Crystal & System & Functional & Remark & Result \\
\hline
RuCpEt(CO)2 adsorbed on Si(100)-(2×1), with one H on each dimer atom & molecular adsorption, coverage 0.85 nm⁻² & HSE06-D3//r²SCAN+rVV10 & not checked against measurements & binding energy to the surface (negative if bound) -0.64 eV \\
RhCl(PF3)2 adsorbed on C2H5-precovered Rh(111) with 5.1 C2H5 per nm² & in-plane cell area 1.57 nm² & rev-vdW-DF2 & this method missed its lab check on clean surfaces & ΔE_ads (negative for stable adsorption) -1.84 eV \\
SiMe2(NMe2)2 adsorbed on dried amorphous SiO2, with strained, exposed Si and 1.4 free OH per nm² & molecular adsorption, coverage 0.69 nm⁻² & HSE06-D3//r²SCAN+rVV10 & the same calculation in r2SCAN+rVV10 missed its lab check; one small patch, and a learned potential made the glass; the surface is metastable, as it has a lower form & binding energy to the surface (negative if bound) -1.87 eV \\
P(OEt)3 adsorbed on hydroxylated α-Al2O3(0001), with 15.3 bridging OH per nm² & coverage 0.73 per nm², intact & r²SCAN+rVV10 & not checked against measurements & binding energy to the surface (negative if bound) -1.05 eV \\
ZnEt2 adsorbed on Ru(0001), with a quarter layer of O in hcp hollows (2×2) & molecular adsorption, coverage 0.57 nm⁻² & r²SCAN+rVV10 & not checked against measurements; at best metastable, as a reacted form is lower in r2SCAN+rVV10 & binding energy to the surface (negative if bound) -1.52 eV \\
MoOF4 adsorbed on Mo(110) precovered with 10.7 H per nm² & 1.12 nm² cell & rev-vdW-DF2 & this method missed its lab check on clean surfaces & ΔE_ads (negative for stable adsorption) -2.96 eV \\
AlMe2Cl adsorbed on chlorinated monoclinic HfO2(-111), with 2.3 terminal Cl and 6.9 bridging Cl per nm² & molecular adsorption, coverage 0.76 nm⁻² & r²SCAN+rVV10 & not checked against measurements; counts from the monomer, though the vapour can be largely dimers & binding energy to the surface (negative if bound) -0.79 eV \\
BCl3 adsorbed on Si0.5Ge0.5(100), with OH on each dimer's Si and H on its Ge, on alternate sides of the row & coverage 0.82 per nm², intact & rev-vdW-DF2//r²SCAN+rVV10 & not checked against measurements; one random arrangement of the alloy & binding energy to the surface (negative if bound) -0.79 eV \\
atomic H adsorbed on TiN(111), with a full layer of O in the places of the next N, and H on one O in three & coverage 1.08 per nm² & vdW-DF2 & not checked against measurements; an idealized termination; at best metastable, as a reacted form is lower in r2SCAN+rVV10 & binding energy to the surface (negative if bound) -1.79 eV; ΔE_ads relative to ½ H2(g) 0.66 eV \\
NbCl5 adsorbed on bare W(110) & coverage 0.88 per nm², intact & rev-vdW-DF2 & the same calculation in r2SCAN+rVV10 missed its lab check; at best metastable, as a reacted form is lower in r2SCAN+rVV10 & binding energy to the surface (negative if bound) -4.32 eV \\